First-principles data

At the r²SCAN level, SnAlAuSe₄ [C2] (C2 site ordering) shows a me* of 0.19 mₑ.
According to r²SCAN, ZnGe₂O₅ [P-1] has a me* of 0.27 mₑ.
According to r²SCAN, Al5GaP5As [Pmm2] (+4.5% shear strain between [001] and [010]) has a me* of 0.33 mₑ.
According to r²SCAN, Sc3AlIn2F14 [Imm2] has a me* of 4.06 mₑ.
At the r2SCAN+rVV10 level, SnSi4O9 [C2] (at 1.5 GPa) (remark: doubtful) shows a me* of 1.40 mₑ.
According to GGA-PBEsol, Ca₃Sc₃Si₂TaO₁₄ [P321] (remark: doubtful) has a me* of 4.63 mₑ.
According to GGA-PBEsol, KLi3H4Se4 [P2] has a me* of 0.38 mₑ.
According to GGA-PBEsol, Co₅Ta₄P₅ [I-4] (under 4 GPa pressure) (remark: doubtful) has a me* of 1.72 mₑ.
According to r2SCAN+D3(BJ), SnZrS₂Se₂ [P3m1] (+2.4% (0001) biaxial strain, out-of-plane dimension fixed) has a me* of 0.48 mₑ.
According to EV93, PZO (PbZrO₃) [Amm2] ([100]–[010] shear strain: +4.5%) has a me* of 0.40 mₑ.
At the r2SCAN+D3(BJ) level, C7H3IN4 [P21] (at 3 GPa) shows a me* of 3.47 mₑ.
At the HSE06 level, vacancy-ordered double perovskite cesium tellurium bromide [Fm-3m] (+1.5% axial strain along [001] at fixed cross-section) shows a me* of 0.49 mₑ.